Calculated properties

According to DFT-PBE, CoAl2 [P2/m, No. 10] has a shortest interatomic distance of 2.468 Å.

According to DFT-PBE, CoPd [C2/m, No. 12] has a shortest interatomic distance of 2.463 Å.

According to DFT-PBEsol, LiAsSe2 [C2/m, No. 12] has a shortest interatomic distance of 2.342 Å.

At the DFT-PBE level, VMnB8 [P2/m, No. 10] shows a shortest interatomic distance of 1.735 Å.

According to DFT-PBEsol, monoclinic copper(II) fluoride has a shortest interatomic distance of 1.920 Å.

According to DFT-PBEsol, Pb4SSeTe2 [C2/m, No. 12] has a shortest interatomic distance of 2.985 Å.

According to DFT-PBE, Fe2SbAsS2 [Pc, No. 7] has a shortest interatomic distance of 2.187 Å.

At the DFT-PBE level, a BiGaO3(001) slab [C2/m, No. 12] (20.7 Å thick film) (remark: doubtful) shows a shortest interatomic distance of 1.940 Å.

According to DFT-PBE, Pb6SSe5 [C2/m] has a shortest interatomic distance of 3.036 Å.

According to DFT-PBE, La2YLuO6 [Cm, No. 8] has a shortest interatomic distance of 2.151 Å.

According to DFT-PBEsol, AuSn2Sb2 [C2/c, No. 15] has a shortest interatomic distance of 2.842 Å.

According to DFT (LDA), MgV2O6 [C2/m] has a shortest interatomic distance of 1.664 Å.